Computed values

Task: estimate the r²SCAN result for tungsten aluminum silicide (W<sub>9</sub>Al<sub>2</sub>Si) [Immm, no. 71].
Answer: density 15.65 g/cm3, energy above the convex hull of competing phases 246 meV per atom, atomization energy per atom 6.81 eV per atom and density of states at the Fermi level 0.66 per eV per atom

Q: What does r²SCAN+rVV10 give for Rb2Lu2HfO6 [Cm]?
A: The static dielectric constant κ is 12.4.

Q: What does r²SCAN give for the Hf-Ta-Ag-Cd compound Hf<sub>2</sub>TaAgCd [I4mm, no. 107]?
A: The density is 12.77 g/cm3, the energy above the convex hull of competing phases is 72 meV per atom, the atomization energy per atom is 4.95 eV per atom and the density of states at the Fermi level is 0.79 per eV per atom.

Q: What does r²SCAN give for Ca<sub>2</sub>ScP<sub>2</sub>F [P-3m1, no. 164]?
A: The E<sub>f</sub> is -2.03 eV per atom.

Task: estimate the phonons alone in PBEsol, at 300 K result for thorium chloride (ThCl<sub>2</sub>) [P-3m1, no. 164].
Answer: electron MFP at room temperature 9.5 nm

Q: What does r²SCAN+rVV10 give for gallium iodide (GaI) [Cmcm, no. 63]?
A: The E<sub>f</sub> is -0.30 eV per atom.

Q: What does r²SCAN+rVV10 give for AgTaOCl4 [C2/m]?
A: The E<sub>f</sub> is -1.65 eV per atom.

Task: estimate the r²SCAN+rVV10 result for MgTi<sub>2</sub>B<sub>2</sub>O<sub>2</sub> [R-3m, no. 166].
Answer: V/N 9.1 A^3/atom